DFT results

rev-vdW-DF2 predicts that intermetallic Li2AgAl in No. 216 has a heat of formation of -0.3 eV atom⁻¹.

LDA predicts that KScTi2O6 (potassium scandium titanium oxide) in No. 38 (remark: doubtful: it includes the strain energy of another functional's geometry) has a heat of formation of -3.5 eV atom⁻¹.